Calculated properties

compound; space group; theory; remark; result
BaZrIrAl; F-43m, no. 216; DFT-r2SCAN; doubtful: the cell is unstable against strain in DFT; "single-crystal elastic constant C11 143.0 GPa; single-crystal elastic constant C12 81.37 GPa; single-crystal elastic constant C44 -17.85 GPa"
W4PtGaS8; F-43m; DFT-HSE06; -; "single-crystal elastic constant C11 42.28 GPa; single-crystal elastic constant C12 190.1 GPa; single-crystal elastic constant C44 20.02 GPa"
MnCo7; P-6m2, no. 187; DFT-r2SCAN; doubtful: the result may have an error that comes from the set-up or the analysis; "single-crystal elastic constant C11 148.8 GPa; single-crystal elastic constant C12 337.4 GPa; single-crystal elastic constant C44 45.92 GPa"
Ca2CdSeO6; Fm-3m; DFT-PBEsol; doubtful: the cell is unstable against strain in DFT; "single-crystal elastic constant C11 266.1 GPa; single-crystal elastic constant C12 81.30 GPa; single-crystal elastic constant C44 -148.4 GPa"
Ni2AgCu2In; P-6m2, no. 187; SevenNet-l3i5 (machine-learned potential); -; "single-crystal elastic constant C11 93.36 GPa; single-crystal elastic constant C12 194.8 GPa; single-crystal elastic constant C13 54.96 GPa; single-crystal elastic constant C33 239.6 GPa; single-crystal elastic constant C44 12.41 GPa"
ReCo2Si; Fm-3m; SevenNet-0 (machine-learned potential); -; "single-crystal elastic constant C11 279.2 GPa; single-crystal elastic constant C12 336.0 GPa; single-crystal elastic constant C44 48.73 GPa"
NaScO2; R-3m, no. 166; B3LYP; doubtful: the cell is unstable against strain in DFT; "single-crystal elastic constant C11 202.8 GPa; single-crystal elastic constant C12 55.76 GPa; single-crystal elastic constant C13 29.27 GPa; single-crystal elastic constant C33 294.5 GPa; single-crystal elastic constant C44 -26.74 GPa"
barium selenide (BaSe); P6_3mc, no. 186; DFT-r2SCAN; doubtful: the cell is unstable against strain in DFT; "single-crystal elastic constant C11 29.08 GPa; single-crystal elastic constant C12 50.88 GPa; single-crystal elastic constant C13 5.30 GPa; single-crystal elastic constant C33 41.60 GPa; single-crystal elastic constant C44 8.61 GPa"
Mn5Fe2Ni7; P4/mmm, no. 123; DFT-PBEsol; doubtful: the cell is unstable against strain in DFT; "single-crystal elastic constant C11 182.7 GPa; single-crystal elastic constant C12 212.3 GPa; single-crystal elastic constant C13 148.8 GPa; single-crystal elastic constant C33 248.0 GPa; single-crystal elastic constant C44 111.5 GPa"
Ba6SnO8; Fm-3m; DFT-r2SCAN; doubtful: two programs disagree under PBEsol; single-crystal elastic constant C11 135.7 GPa
HgPb4Se5; R-3m, no. 166; MACE-MPA-0 (machine-learned potential); -; "single-crystal elastic constant C11 -27.74 GPa; single-crystal elastic constant C12 130.0 GPa; single-crystal elastic constant C13 36.38 GPa; single-crystal elastic constant C33 65.40 GPa; single-crystal elastic constant C44 -119.9 GPa"
Ca2Co3Cd; R-3m, no. 166; DFT-PBEsol; -; "single-crystal elastic constant C11 145.4 GPa; single-crystal elastic constant C12 73.66 GPa; single-crystal elastic constant C13 50.39 GPa; single-crystal elastic constant C33 127.3 GPa; single-crystal elastic constant C44 29.55 GPa; ν_H 0.320"
V4NbGa3; I4/mmm; PET-OMat-S (machine-learned potential); -; "single-crystal elastic constant C11 256.3 GPa; single-crystal elastic constant C12 31.73 GPa; single-crystal elastic constant C13 121.7 GPa; single-crystal elastic constant C33 176.1 GPa; single-crystal elastic constant C44 86.29 GPa"
InBr2I; P6_3/mmc, no. 194; SevenNet-l3i5 (machine-learned potential); doubtful: it relaxed to a cell whose proportions differ from the given one's by over 8%; "single-crystal elastic constant C11 8.75 GPa; single-crystal elastic constant C12 6.40 GPa; single-crystal elastic constant C13 13.18 GPa; single-crystal elastic constant C33 30.31 GPa; single-crystal elastic constant C44 -0.13 GPa"
Sn5S2Se2Te; R3m, no. 160; PET-OMat-S (machine-learned potential); -; "single-crystal elastic constant C11 67.95 GPa; single-crystal elastic constant C12 23.76 GPa; single-crystal elastic constant C13 26.41 GPa; single-crystal elastic constant C33 31.70 GPa; single-crystal elastic constant C44 -8.25 GPa"
CsRb2MnO4; I-4, no. 82; PET-OMat-S (machine-learned potential); -; "single-crystal elastic constant C11 39.93 GPa; single-crystal elastic constant C12 20.39 GPa; single-crystal elastic constant C13 25.94 GPa; single-crystal elastic constant C33 39.52 GPa; single-crystal elastic constant C44 -3.86 GPa"